First-principles data

formula & system & method & remark & result \\
\hline
B at the Σ27 (115)[1-10] symmetric tilt grain boundary in fcc Cu & most stable interstitial site, one solute atom per 1.00 nm² & DFT (r2SCAN) & this method missed its lab check & solute segregation energy, referenced to an interstitial site in bulk Cu (negative values favour segregation) -1.01 eV \\
N solute at the CSL-matched Cu(111)‖Mo(110) interface & area per solute 1.11 nm², surface cell ratio 10:8, relative rotation 5.3°, residual Mo strain 0.3% / -1.7% & RPBE & not checked against measurements; an idealized interface, with no sites tried inside the Mo & ΔE_seg for the lowest-energy segregation site, bulk Cu interstitial reference (negative = attractive) -2.58 eV \\